Simulation summary

| Formula | System | Theory | Remark | Ground-state Bader charge of C [e] | Final-state Bader charge of C, including the core-hole charge [e] |
|---|---|---|---|---|---|
| α-cristobalite SiO2(101) slab with 4.9 Si-bound CH3 per nm² of surface | surface C atom (bonded to 3 H, and to C of the adsorbate; 1.8 Å above the adsorbate-free surface's top heavy atom) beside reacted acetylacetone (enol) (turned into C6H11O2 (with CH3 from the slab, on Si)), surface coverage 0.61 nm⁻² | r2SCAN on r2SCAN+rVV10 geometries | other products may be lower | -0.02 | -1.11 |